Simulation summary

Task: estimate the PBE result for a (010) slab of W2Mo [Fmmm, No. 69] (film thickness 6.7 Å).
Answer: WF 4.78 eV